Simulation summary

At the r2SCAN ΔSCF on r2SCAN+rVV10 geometries level, a surface O atom (bonded to Si, and to Hf of the adsorbate; 0.1 Å above the adsorbate-free surface's top heavy atom) beside the adsorbed product of the step O-Hf(MeCp)2(OMe)* + H2O → O-Hf(MeCp)(OH)(OMe)* + MeCpH (earlier: Hf(MeCp)2Me(OMe) binds at O-H and loses Me as CH4) on (101) surface of α-cristobalite SiO2 with a single-silanol density of 4.9 nm⁻² (coverage 0.61 per nm²) (remark: its lab check passed, but had no case like this; the product may have lower forms) shows a binding energy E_b of the oxygen 1s level with respect to the vacuum level of the surface without adsorbates (calibrated to one measured line) of 536.82 eV, an O 1s chemical shift referenced to the substrate's own O 1s line of -1.15 eV, an initial-state part of BE(O 1s) − BE(substrate O 1s) of -0.56 eV and a final-state (screening) contribution to the O 1s binding energy shift from the substrate line of -0.59 eV.